[binary-encounter-Bethe (BEB) theory on G0W0 levels//ωB97X-D3(BJ)] gaseous SiEt, name: ethylsilicon (remark: not checked against measurements): electron-impact total ionization cross section (TICS) at 8 eV = 0.206 Å², electron-impact total ionization cross section (TICS) at 10 eV = 0.781 Å², electron-impact total ionization cross section (TICS) at 12 eV = 1.55 Å², electron-impact total ionization cross section (TICS) at 15 eV = 2.82 Å², electron-impact total ionization cross section (TICS) at 20 eV = 5.27 Å², electron-impact total ionization cross section (TICS) at 30 eV = 8.34 Å²
[binary-encounter-Bethe (BEB) theory on Hartree-Fock orbitals with an ωB97M-V threshold] gaseous Hf(vinyl)(NMe2)3, name: tris(dimethylamido)(vinyl)hafnium (remark: not checked against measurements): electron-impact total ionization cross section (TICS) at 8 eV = 0.0300 Å², electron-impact total ionization cross section (TICS) at 10 eV = 0.998 Å², electron-impact total ionization cross section (TICS) at 12 eV = 2.56 Å², electron-impact total ionization cross section (TICS) at 15 eV = 5.50 Å², electron-impact total ionization cross section (TICS) at 20 eV = 12.2 Å², electron-impact total ionization cross section (TICS) at 30 eV = 22.4 Å²
[binary-encounter-Bethe (BEB) theory on Hartree-Fock orbitals with an ωB97M-V threshold] gaseous Cu(nacnac)(CNMe), name: (N,N'-dimethyl-2,4-pentanediiminato)(methyl isocyanide)copper (remark: not checked against measurements): electron-impact total ionization cross section (TICS) at 8 eV = 0.694 Å², electron-impact total ionization cross section (TICS) at 10 eV = 1.49 Å², electron-impact total ionization cross section (TICS) at 12 eV = 2.47 Å², electron-impact total ionization cross section (TICS) at 15 eV = 4.58 Å², electron-impact total ionization cross section (TICS) at 20 eV = 10.1 Å², electron-impact total ionization cross section (TICS) at 30 eV = 19.0 Å²
[binary-encounter-Bethe (BEB) theory on G0W0 levels//ωB97X-D3(BJ)] gaseous Al(vinyl)2, name: divinylaluminium (remark: not checked against measurements): electron-impact total ionization cross section (TICS) at 8 eV = 0.0838 Å², electron-impact total ionization cross section (TICS) at 10 eV = 0.485 Å², electron-impact total ionization cross section (TICS) at 12 eV = 1.51 Å², electron-impact total ionization cross section (TICS) at 15 eV = 3.43 Å², electron-impact total ionization cross section (TICS) at 20 eV = 6.68 Å², electron-impact total ionization cross section (TICS) at 30 eV = 11.0 Å²
[binary-encounter-Bethe (BEB) theory on G0W0 levels//ωB97X-D3(BJ)] gaseous IrCp, name: (cyclopentadienyl)iridium (remark: not checked against measurements): electron-impact total ionization cross section (TICS) at 8 eV = 0.560 Å², electron-impact total ionization cross section (TICS) at 10 eV = 2.09 Å², electron-impact total ionization cross section (TICS) at 12 eV = 3.90 Å², electron-impact total ionization cross section (TICS) at 15 eV = 6.63 Å², electron-impact total ionization cross section (TICS) at 20 eV = 11.0 Å², electron-impact total ionization cross section (TICS) at 30 eV = 16.7 Å²
[binary-encounter-Bethe (BEB) theory on G0W0 levels//ωB97X-D3(BJ)] gaseous RhCp(C2H4)2, name: (cyclopentadienyl)bis(ethylene)rhodium (remark: not checked against measurements): electron-impact total ionization cross section (TICS) at 8 eV = 0.157 Å², electron-impact total ionization cross section (TICS) at 10 eV = 1.38 Å², electron-impact total ionization cross section (TICS) at 12 eV = 3.35 Å², electron-impact total ionization cross section (TICS) at 15 eV = 7.06 Å², electron-impact total ionization cross section (TICS) at 20 eV = 13.8 Å², electron-impact total ionization cross section (TICS) at 30 eV = 23.3 Å²
[binary-encounter-Bethe (BEB) theory on G0W0 levels//ωB97X-D3(BJ)] gaseous TaFCl3, name: trichlorofluorotantalum (remark: not checked against measurements): electron-impact total ionization cross section (TICS) at 8 eV = 0.0153 Å², electron-impact total ionization cross section (TICS) at 10 eV = 0.213 Å², electron-impact total ionization cross section (TICS) at 12 eV = 0.397 Å², electron-impact total ionization cross section (TICS) at 15 eV = 1.97 Å², electron-impact total ionization cross section (TICS) at 20 eV = 5.70 Å², electron-impact total ionization cross section (TICS) at 30 eV = 10.7 Å²
[binary-encounter-Bethe (BEB) theory on Hartree-Fock orbitals with an ωB97M-V threshold] gaseous FeCpEt(CO), name: carbonyl(cyclopentadienyl)(ethyl)iron (remark: not checked against measurements; a ground state's spin is unsure): electron-impact total ionization cross section (TICS) at 8 eV = 0.108 Å², electron-impact total ionization cross section (TICS) at 10 eV = 0.664 Å², electron-impact total ionization cross section (TICS) at 12 eV = 1.68 Å²
[binary-encounter-Bethe (BEB) theory on G0W0 levels//ωB97X-D3(BJ)] gaseous RuCp(CO)2, name: dicarbonyl(cyclopentadienyl)ruthenium (remark: not checked against measurements): electron-impact total ionization cross section (TICS) at 8 eV = 0.0886 Å², electron-impact total ionization cross section (TICS) at 10 eV = 0.829 Å², electron-impact total ionization cross section (TICS) at 12 eV = 2.18 Å², electron-impact total ionization cross section (TICS) at 15 eV = 4.35 Å², electron-impact total ionization cross section (TICS) at 20 eV = 9.18 Å², electron-impact total ionization cross section (TICS) at 30 eV = 16.4 Å²
[binary-encounter-Bethe (BEB) theory on Hartree-Fock orbitals with an ωB97M-V threshold] gaseous Mo(NtBu)(OH)2, name: (tert-butylimido)dihydroxomolybdenum (remark: not checked against measurements; a ground state's spin is unsure): electron-impact total ionization cross section (TICS) at 8 eV = 0.269 Å², electron-impact total ionization cross section (TICS) at 10 eV = 0.769 Å²